Computed values

1. a shorted capacitor of wurtzite Al0.75Sc0.25N (0001) between Ta-ended TaN(111) electrodes, 8 cation planes thick, ordered alloy with zigzag chains of the rarer cation, rock-salt TaN strained to fit the film, abrupt single-domain model: RPBE on r2SCAN+rVV10 geometries (remark: the same calculation in HSE06 missed its lab check; an electrode reconstructed) electron barrier height for polarization directed away from the interface 1.31 eV, electron barrier height for polarization directed toward the interface 1.53 eV, Φ_p (P pointing away from the interface) 2.42 eV, p-type Schottky barrier with polarisation pointing towards the interface 2.20 eV
2. zinc blende ZnSe [F4̄3m, No. 216], P incorporated on the Se sublattice: r2SCAN with HSE06 band edges + a polaron self-interaction correction (remark: may be too deep; the host's gap may be too narrow; this method missed its lab check) (−1/0) level relative to the valence band maximum 0.55 eV, (−1/0) level's depth below the conduction band minimum 1.88 eV; vs experiment: ZnSe (F-43m): defect level above the valence band 87 meV (for P, acceptor, Se site, approximate), defect level above the valence band 500 meV (for P, acceptor, deeper of two levels)
3. gaseous InCl2, name: indium dichloride: ωB97M-V without VV10//ωB97X-D3(BJ) permanent dipole moment 2.61 D
4. gallium nitride (GaN) [P6₃mc, No. 186], substitutional As on the N site at a pure-screw threading dislocation (b = c), b = [0001], line direction [0001], lowest-energy core found, one defect every 10.4 Å along the line: HSE06 on r2SCAN geometries (remark: the same calculation in r2SCAN missed its lab check in Si) defect–dislocation interaction energy at E_F = E_g/2 above the VBM, attraction counted as positive, charge +2 at the core and 0 in bulk 3.50 eV, dislocation binding energy of the defect with charge +1, positive if attractive 4.73 eV, dislocation binding energy of the defect with charge 0, positive if attractive 3.21 eV
5. hexafluoroacetylacetone (enol) adsorbed on bare Cu(111), adsorbed without dissociation, 1.14/nm²: vdW-DF2 minimum C-Cu distance between adsorbate C and surface Cu 2.19 Å
6. wurtzite AlN with 25% Ca and 25% Zr on the cation sublattice, zero stress, single Al₂₄Ca₁₂Zr₁₂N₄₈ SQS, homogeneous polarization switching via the nonpolar h-BN-like phase: r2SCAN+rVV10 (remark: this method missed its lab check; real films switch at far lower fields) forward intrinsic coercive field (maximum-slope estimate from the switching path) 13.0 MV/cm, theoretical intrinsic coercivity from the steepest slope of the polarization-reversal path, backward 12.9 MV/cm
7. Sn adatom on a free-standing GaSe monolayer containing a single top-layer Se vacancy: HSE06+rVV10 on r2SCAN+rVV10 geometries (remark: not checked against measurements; may not be converged; a trap on the path costs more to leave; from below, a trap on the path costs more to leave; assumes that the spin changes freely) penetration barrier from above, relative to the landing site 2.14 eV, E_a for penetration of the sheet from below, from the landing site 0.58 eV
8. Pnma Rh2Si(010) with 12.4 O atoms per nm², deposited at random and annealed, ensemble average over 2 supercells, each 80 Å² in surface area: DFT (r2SCAN) (remark: not checked against measurements; a wider cell would probably scatter more; some of the deposited atoms didn't stay) share of surface-reflected electrons that conserve k∥ 0.61, R_inter (fraction of electrons reflected into another band) 0.58
9. CH₂CHCHCCH₂ adsorbed on the NiSi (010) facet terminated by nickel and silicon (b axis shortest, c axis longest): r2SCAN+rVV10//rev-vdW-DF2 (remark: the same calculation in rev-vdW-DF2 missed its lab check) chemisorption or physisorption energy (negative if bound) -3.94 eV, formation energy w.r.t. CH₄(g) + H₂(g) 4.07 eV
10. CH₃C(CH₂)(CH₃)NH₂* dissociation into CH₃C(CH₂)CH₃* and NH₂* on the N/Ti-terminated TiN(100) surface: harmonic transition-state theory on rev-vdW-DF2 (remark: this method missed its lab check on barriers) log10 of the forward rate constant in s⁻¹ at 200 °C 5.6, log10 of the forward rate constant in s⁻¹ at 300 °C 7.1, log10 of the forward rate constant in s⁻¹ at 400 °C 8.2, log10(k_rev/s⁻¹) at 300 °C, per site at unit coverages 5.1
11. HfO₂/GaN(0001), mean line of the regular Hf atoms inside the amorphous HfO2 in a stack: r2SCAN ΔSCF on HSE06 geometries (remark: one small model of the interface) Hf 4f ΔBE, solid (vs. GaN VBM) minus HfF₄ gas (vs. vacuum level) -10.08 eV
12. SiO₂(101) (α-cristobalite, 4.9 single silanols/nm²), reaction O-SiHCl2* + H → O-SiCl2* + H2 (hydrogen abstraction by a radical; following O-H* + SiHCl3 → O-SiHCl2* + HCl; the grafted Si is bonded to one O of the surface), 1.63 nm² supercell: rev-vdW-DF2//r2SCAN+rVV10 (remark: not checked against measurements) reaction energy from separated reactants to separated products -0.75 eV, energy of the adsorbed products relative to the separated reactants, prior to desorption -0.82 eV, energy cost of releasing the product molecule from the surface into the gas phase 0.08 eV
13. c-silicon, Sb–Zn complex (Sb(Si)–Zn(Si)), charge 0, spin 1/2, about Cs symmetry, nucleus: Si with 4 Si at 2.35 to 2.36 Å, 3.79 Å from the atom with the most spin, mean of 2 alike, the lower in isotropic coupling's size of 2 such: DD-PBE0 on HSE06 geometries (remark: probably depends on the cell's size) site spin magnetisation (Voronoi-cell integration) 0.014 electrons
14. ZnTe [F-43m], P on Zn's site: hybrid DFT (HSE06) (remark: spin-orbit coupling matters here, and is left out; a charge may not be stable) (−2/−1) level relative to the valence band maximum 1.85 eV, (−2/−1) level's depth below the conduction band minimum 0.47 eV, (−3/−2) level relative to the valence band maximum 1.96 eV, (−3/−2) level's depth below the conduction band minimum 0.36 eV
15. ZB indium arsenide, P incorporated on the In sublattice, q = +2, defect density 1×10²⁰ cm⁻³, without phonon-carrier scattering: PBEsol (partly with r2SCAN force constants) + T-matrix and Boltzmann transport (remark: the same calculation in r2SCAN missed its lab check on dopants that give free carriers; the host's gap nearly or wholly closes in this functional) LTC at room temperature with the defect modelled solely by its mass difference ΔM 17.0 W/m-K
16. clean (111) facet of Pt, reaction Ru(dmbd)(CO)3 → Ru(dmbd)(CO)2* + CO* (Ru(dmbd)(CO)3 = tricarbonyl(2,3-dimethylbutadiene)ruthenium), 1.07 nm² supercell: RPBE//r2SCAN+rVV10 (remark: r2SCAN+rVV10 missed its lab check on barriers; its electronic state is in doubt) transition-state energy relative to the separated reactants 0.07 eV